stibnite Sb₂S₃, barium-on-antimony substitution, Wyckoff position 4c, coordinated by 6 S at an average distance of 2.84 Å by DD-RSH-CAM => shortest Ba–S separation, defect charge +1 3.03 Å, Ba off-site displacement, q = +1 0.77 Å, shortest Ba–S separation, defect charge -1 3.06 Å, Ba off-site displacement, q = -1 0.59 Å
1T-HfS₂, barium-on-hafnium substitution by r2SCAN+rVV10 => shortest Ba–S separation, defect charge +2 3.08 Å, Ba off-site displacement, q = +2 1.96 Å, shortest Ba–S separation, defect charge 0 2.88 Å, Ba off-site displacement, q = 0 1.78 Å, shortest Ba–S separation, defect charge -1 2.79 Å, Ba off-site displacement, q = -1 1.50 Å